Simulation summary

[DFT-r2SCAN] Al₃AuCa₃Si₂ (P6̄2m), at the lattice parameters of Ca₃NiAl₃Si₂: computed E_g = 0.00 eV